First-principles data

Crystal, Symmetry, Case, Functional, Remark, Result
wurtzite AlN, P63mc, "Li on Al's site next to Sc on Al's site, charge -1, spin 1/2, about Cs symmetry, nucleus: N with 3 Al at 1.84 to 1.89 Å, 1 Li at 1.98 Å and 1 Sc at 2.78 Å, 3.35 Å from the atom with the most spin", r2SCAN on HSE06 geometries, -, quadrupolar coupling constant CQ for nitrogen-14 1.05 MHz; integrated spin magnetization in the atom's Voronoi volume 0.030 electrons
monoclinic hafnium oxide, P2₁/c, "interstitial tungsten, net charge 0 e", DFT (r2SCAN), such values missed their lab check; the ground state's spin is unsure, "initial-state O 1s BE shift vs. the perfect crystal (avg. of 2 atoms, 2.1 Å from defect center) 0.62 eV; initial-state chemical shift of the oxygen 1s binding energy, referenced to the perfect host, for the atom with the 3rd highest value among 3 distinct kinds located 2.2 Å from the centre of the defect 0.53 eV; O 1s BE shift vs. defect-free bulk in the initial-state approximation (single atom 2.2 Å from the defect centre, 2nd highest in value of 3 environments at this distance) 0.59 eV; initial-state O 1s ΔBE referenced to the defect-free host (1 atom, distance to defect center 2.2 Å, algebraic maximum over 3 nonequivalent sites at that distance) 0.69 eV; initial-state O 1s core-level binding energy shift relative to the pristine crystal for an atom 2.3 Å from the defect center 0.58 eV; initial-state O 1s core-level binding energy shift relative to the pristine crystal for an atom 3.0 Å from the defect center -0.21 eV"
hafnium silicate, I4₁/amd, interstitial palladium, DFT (r2SCAN), -, "Q_Bader(Pd), q = +4 1.39 e; Q_Bader(Pd), q = +3 1.14 e; Q_Bader(Pd), q = +1 0.44 e; Q_Bader(Pd), q = 0 -0.06 e; Q_Bader(Pd), q = -2 -0.80 e; Q_Bader(Pd), q = -4 -1.17 e"
Fe_6 cluster on β-Si₃N₄(101̄0) with 4.5 NH₂ and 4.5 NH groups per nm², -, "lowest-energy geometry found, no chemical reaction with the support", HSE06+D3(BJ)//r2SCAN+rVV10, the same calculation in r2SCAN+rVV10 missed its lab check; may include a change of the surface itself; rests on an intact structure that is metastable against reacting with the surface; the program warned about an electronic state, energy released per atom when isolated adatoms aggregate into the cluster (positive if exothermic) 1.08 eV
α-cristobalite SiO2(101) with 4.9 single silanols per nm², -, "reaction O-AlMe2* + MeNH2 → O-AlMe(NHMe)* + CH4 (co-reactant's ligand exchange; following O-H* + AlMe3 → O-AlMe2* + CH4; the grafted Al is bonded to one O and one OH of the surface), 1.63 nm² cell", r2SCAN+rVV10, not checked against measurements, "ΔE_rxn (separated reactants → separated products, best site found) -1.27 eV; relative energy of the adsorbed product state before desorption (separated reactants = 0) -0.58 eV"
bimolecular gas-phase O-transfer step from MoBr₄ + N₂O to MoOBr₄ + N₂, -, -, transition-state theory with Eckart tunneling on PBE0-D3(BJ)//ωB97X-D3(BJ), "the same calculation in ωB97M-V missed its lab check on rates; spin-contaminated; needs a change of spin, so may be far slower; a path in another spin may be far faster; a far lower saddle may exist", log10(k∞/cm³ molecule⁻¹ s⁻¹) at 100 °C on the singlet surface -33.2; log10(k∞/cm³ molecule⁻¹ s⁻¹) at 200 °C on the singlet surface -29.0; log10(k∞/cm³ molecule⁻¹ s⁻¹) at 300 °C on the singlet surface -26.2; log10(k∞/cm³ molecule⁻¹ s⁻¹) at 400 °C on the singlet surface -24.2
Rh(CH₃)(PF₃)₂* → Rh(PF₃)₂* + CH₃* on Rh(100), -, -, harmonic transition-state theory on RPBE//rev-vdW-DF2, "a ligand is bound by another atom than usual; the barrier may be far too high, as the path may not begin at the reactant's lowest pose", "lg(k_rev/s⁻¹) at 300 °C, site-normalised, unit coverages 11.5"
"hydroxylated monoclinic ZrO2(-111), with 4.5 bridging OH per nm²", -, "N atom (bonded to 3 C, and to Zr of the surface) of intact adsorbed NEt3, coverage 0.75 per nm²", HSE06 ΔSCF on r2SCAN+rVV10 geometries, "its lab check passed, but had no case like this", binding energy Eb of the nitrogen 1s level with respect to the vacuum level of the surface without adsorbates (calibrated to one measured line) 404.08 eV